DFT results

indium zinc oxide (amorphous, 2 In per 1 Zn), Zn atom (neighbours O at 1.85, 1.86 and 1.92 Å; nearest metal Zn at 3.07 Å; 2.48 Å from the defect) at an O vacancy (charge +1; the missing O was bonded to 1 In and 3 Zn; nearest metals Zn at 1.9 Å, Zn at 2.4 Å, In at 2.4 Å, Zn at 2.5 Å and In at 3.3 Å) by LAK on r2SCAN geometries (remark: not checked against measurements; a learned potential made the glass; the isotropic part lacks core polarization; this form is never the stable one in HSE06) → isotropic ⁶⁷Zn hyperfine coupling 13.5 MHz, principal ⁶⁷Zn hyperfine value (smallest in size) 8.5 MHz, principal ⁶⁷Zn hyperfine value (middle in size) 9.3 MHz, principal ⁶⁷Zn hyperfine value (largest in size) 22.7 MHz
bare RuAl(110), Ru atom (in C10H9Ru; bonded to 8 C, and to 2 Al and 2 Ru of the surface) of reacted RuCp2 (split into C10H9Ru (on Al and Ru) and H (on Ru)), coverage 1.00 per nm² by PBEsol ΔSCF on r2SCAN+rVV10 geometries (remark: its lab check passed, but had no case like this; other products may be lower; less sure for a transition metal in a compound) → core-level Ru 3d5/2 binding-energy shift (relative to the substrate's own line) 1.32 eV
gas-phase dissociative ionization e⁻ + TiCl3(OSiMe3) → TiCl2(OSiMe3)⁺ (rearranged) + Cl + 2 e⁻ by r2SCAN-D4//ωB97X-D3(BJ) (remark: not checked against measurements) → thermochemical threshold energy at 0 K 11.54 eV
CHCHC(C)O(ads) → CCHC(C)O(ads) + H(ads) on the Ru(10-15) surface by rev-vdW-DF2 (remark: this method missed its lab check) → activation barrier from the adsorbed reactant 0.32 eV
gallium(III) antimonide, Ta<sub>Ga</sub> center by DD-RSH-CAM → distance from the Ta atom to its nearest neighbour, Sb (charge 0) 2.70 Å, displacement of the Ta atom from the lattice site (charge 0) 0.08 Å, distance from the Ta atom to its nearest neighbour, Ga (charge -4) 2.61 Å, displacement of the Ta atom from the lattice site (charge -4) 1.10 Å
elemental silicon, Fe<sub>i</sub>–Ga<sub>Si</sub> center, charge +1, spin 2, about Cs symmetry, nucleus: Si with 3 Si at 2.35 to 2.37 Å, 1 Ga at 2.44 Å and 1 Fe at 2.81 Å, 2.81 Å from the atom with the most spin by HSE06 hybrid DFT (remark: the isotropic part lacks core polarization) → isotropic ²⁹Si hyperfine coupling a -9.02 MHz, axial ²⁹Si hyperfine coupling b (A∥ = a + 2b) -0.89 MHz
reaction ScCp3(g) + 6 [AlH(CH3)2]2(g) → Al3Sc(s) + 3 AlCp(g) + 6 Al(CH3)3(g) + 3 H2(g) + 6 CH4(g) by ωB97M-V with measured sublimation enthalpies and rev-vdW-DF2's formation energy of the solid (remark: this method missed its lab check) → reaction enthalpy at 298 K 3.60 eV
amorphous InGaZnO<sub>4</sub> after uptake of one water molecule (molecular, or dissociative to give two OH), at a site beside a void where it rests at charge 0 as two hydroxyls, with O bonded to Zn at 2.03 Å, Zn at 2.20 Å, In at 2.29 Å, and O bonded to In at 2.18 Å, In at 2.19 Å, Fermi level at the conduction band minimum, against water vapour by HSE06 (relaxed in HSE06) (remark: a learned potential made the glass; not checked against measurements, and a related check on crystals missed; without dispersion; one site in one model) → formation energy (charge 0) -1.17 eV
F-adsorbed Cu(111) (θ = 6.1 F/nm², initially adsorbate-free surface), reaction F(g) → F(surface), periodic surface cell, 0.66 nm² in area by r2SCAN+rVV10 (remark: this method missed its lab check) → mean reaction energy (from zero up to this coverage) -4.05 eV
Cu-for-Al substitution at the coincidence-site-lattice interface of Al<sub>3</sub>Sc(111) with O-terminated α-quartz SiO<sub>2</sub>(0001), solute replacing Al, d = 1.5 Å from the interface plane, solute density 1/0.87 nm⁻², coincidence cell 3:4, twist 30°, ε(SiO<sub>2</sub>) = 1.7%, 1.7% by r2SCAN meta-GGA (remark: not checked against measurements; an idealized interface, with no sites tried inside the SiO2; the partner has distorted; a lower structure may exist; the solute relaxes over 1 Å off that site) → segregation energy from a substitutional site in bulk Al3Sc (negative if bound) -0.89 eV
additional N atom in a-Ta<sub>4</sub>N<sub>5</sub>, in equilibrium with ideal N<sub>2</sub>(g), most favorable site 50% filled, mean across cells by r2SCAN meta-GGA (remark: not checked against measurements; the glass itself settled at a site, which makes this unsure; a most stable site has a host atom moved to another place, and a lower one may have been missed; a learned potential made the glass) → log10 of the gas pressure in bar (25 °C) -52.3, log10 of the gas pressure in bar (100 °C) -39.9, log10 of the gas pressure in bar (400 °C) -18.1
a-In–Ga–Zn–O with cation ratio In:Ga:Zn = 3:1:2, O atom (neighbours Zn at 1.95 Å (which has 3 O), In at 2.17 Å (6 O), In at 2.20 Å (6 O), In at 2.23 Å (6 O); 2.58 Å from the defect) at interstitial H (charge 0; as H on metal; nearest metals Zn at 1.7 Å, Zn at 1.8 Å, Zn at 3.0 Å, In at 3.6 Å and In at 3.7 Å) by HSE06 on r2SCAN geometries (remark: a learned potential made the glass; the structure isn't a minimum in HSE06; this form is never the stable one in HSE06) → net s spin on the atom (in its PAW sphere) 0.003 electrons, net p spin on the atom (in its PAW sphere) 0.108 electrons
Ni vacancy on Ni/Si-terminated δ-Ni2Si(101), bulk-truncated surface, most stable termination by r2SCAN meta-GGA (remark: not checked against measurements) → effective formation energy (against the bulk, stoichiometric crystal at 300 °C) 0.35 eV
reaction VBr<sub>4</sub>(g) + e⁻ → VBr<sub>3</sub>⁺(g) + Br⁻(g) + e⁻ by PBE0-D3(BJ)//ωB97X-D3(BJ) (remark: not checked against measurements) → thermochemical threshold energy at 0 K 8.10 eV
single Ca vacancy at the mixed Ca/Si-terminated CaSi(001) surface (CrB type), surface reconstruction not considered by r2SCAN + transition-state theory with r2SCAN vibrations (remark: this method missed its lab check on pure metals' adatoms; its lowest form is Si vacancy plus Si on Ca's site; this ideal face wouldn't be stable in equilibrium; uses lower magnetic states in which it wasn't relaxed) → log10 of the defect's own diffusion coefficient in cm²/s at 300 °C (along [100]) -15.8
the gas-phase dissociative ionization e⁻ + NbMe4 → NbMe3⁺ + CH3 + 2 e⁻ by PBE0-D3(BJ)//ωB97X-D3(BJ) (remark: not checked against measurements) → thermochemical threshold energy at 0 K 9.19 eV